First-principles data

compound & space group & case & functional & total magnetic moment per atom [μB per atom] \\
\hline
rhombohedral Co$_3$FeSi$_4$ & R3 & - & revPBE & 0.12 \\
cubic FeMo & Pm$\bar{3}$m & - & PBEsol & 0.92 \\
Fe$_4$Ni & - & (001)-oriented film, thickness ~7 Å, Mn replacing the outermost Fe atoms & PBE & 2.80 \\
trigonal Ni$_2$Pd(10$\bar{1}$0) surface & P$\bar{3}$m1 & film thickness 6.9 Å & PBE & 0.60 \\
Ba2MnSnO6 & P-3m1 & - & PBEsol+U & 0.30 \\
RuFe2Ni & P4/mmm & - & PBE & 1.41 \\
BiSbScFeO6 & R3 & - & PBEsol & 0.50 \\
trigonal CoNi$_2$(0001) surface & P$\bar{3}$m1 & film thickness 6.0 Å & PBEsol & 1.06 \\
cubic perovskite calcium ruthenium trioxide & - & - & PBE & 0.37 \\
hexagonal cesium nickel chloride & P6$_3$/mmc & - & r²SCAN & 0.40 \\
hexagonal GeMgMn$_6$Sn$_5$ & P6mm & - & r²SCAN & 1.54 \\
CoPd & - & (11$\bar{2}$0)-oriented film, thickness ~8 Å, Cu replacing the outermost Pd atoms & PBEsol & 0.98 \\